When a surface Ni atom (bonded to 4 Si, and to F of the adsorbate; 0.1 Å above the adsorbate-free surface's top heavy atom) beside intact adsorbed MoF6 on pristine (010) facet of Pnma NiSi (smallest lattice constant b) (coverage 0.89 per nm²) is calculated with PBEsol ΔSCF on r2SCAN+rVV10 geometries (remark: its lab check passed, but had no case like this; the thin slab distorts; the surface is metastable, as it has a lower form; partly dissociated, with a bond stretched by over 18%; at best metastable, as a reacted form is lower), the XPS chemical shift of Ni 2p3/2 from the substrate component is -0.94 eV.